First-principles data

DFT (r2SCAN) run on AlN, O_{N}–Ti_{Al} center, charge -1, C1 symmetry, atom: the defect's O, with 3 Al and 1 Ti as neighbours finished: on-site force constant along the stiffest axis (all other atoms fixed) = 22.0 eV/Å², on-site IFC (intermediate axis, other atoms fixed) = 12.8 eV/Å², self-force constant along the softest principal axis with the rest of the lattice frozen = 10.8 eV/Å²
DFT (r2SCAN) run on 4H-SiC, pair made of vanadium incorporated on the Si sublattice and interstitial H, 4H polytype, charge -1, nearly C3v symmetry, atom: the defect's H, with 1 V and 3 Si as neighbours finished: on-site force constant along the stiffest axis (all other atoms fixed) = 11.5 eV/Å², on-site IFC (intermediate axis, other atoms fixed) = 5.47 eV/Å², self-force constant along the softest principal axis with the rest of the lattice frozen = 5.16 eV/Å², harmonic ZPE(H) − ZPE(D) = 75 meV
DFT (r2SCAN) run on hexagonal La2O3, F_{O}–N_{O} center, charge 0, at a 6-fold site of O and a 4-fold site of O, Cs symmetry, atom: the defect's N, with 4 La as neighbours finished: on-site force constant along the stiffest axis (all other atoms fixed) = 12.8 eV/Å², on-site IFC (intermediate axis, other atoms fixed) = 11.7 eV/Å², self-force constant along the softest principal axis with the rest of the lattice frozen = 8.56 eV/Å²
DFT (r2SCAN) run on ZnTe, N_{Te}–V_{Te} center, charge +1, Cs symmetry, atom: the defect's N, with 4 Zn as neighbours (remark: the structure may be metastable in r2SCAN; further local modes may be missing) finished: on-site force constant along the stiffest axis (all other atoms fixed) = 15.4 eV/Å², on-site IFC (intermediate axis, other atoms fixed) = 12.8 eV/Å², self-force constant along the softest principal axis with the rest of the lattice frozen = 10.7 eV/Å²
DFT (r2SCAN) run on m-HfO2, La_{Hf}–Si_{Hf} center, charge -1, C1 symmetry, atom: the defect's Si, with 4 O as neighbours (remark: the structure may be metastable in r2SCAN) finished: on-site force constant along the stiffest axis (all other atoms fixed) = 39.9 eV/Å², on-site IFC (intermediate axis, other atoms fixed) = 37.8 eV/Å², self-force constant along the softest principal axis with the rest of the lattice frozen = 31.9 eV/Å²
DFT (r2SCAN) run on GaN, Al_{Ga}–N_{i} center, charge +3, C3v symmetry, atom: the defect's N, with 1 N and 1 Al as neighbours finished: on-site force constant along the stiffest axis (all other atoms fixed) = 124.2 eV/Å², on-site IFC (intermediate axis, other atoms fixed) = 6.07 eV/Å², self-force constant along the softest principal axis with the rest of the lattice frozen = 6.00 eV/Å²
DFT (r2SCAN) run on diamond cubic Si (Fd-3m), Au on Si's site next to interstitial Li, charge 0, C3v symmetry, atom: the defect's Li, with 9 Si and 1 Au as neighbours (remark: the ground state's spin is unsure) finished: on-site force constant along the stiffest axis (all other atoms fixed) = 4.99 eV/Å², on-site IFC (intermediate axis, other atoms fixed) = 3.94 eV/Å², self-force constant along the softest principal axis with the rest of the lattice frozen = 3.93 eV/Å²